Simulation summary

Compound  Symmetry  Functional  Shear modulus μ [GPa]  Young modulus [GPa]
V4MgO5  I4/m, No. 87  r2SCAN+U  103  260
V3Mn2C4  P-3m1  r2SCAN  157  389
AlFe3O6  Pna21, No. 33  r2SCAN+U  72  193
Cs3Fe2Br9  R-3c  r2SCAN  7  17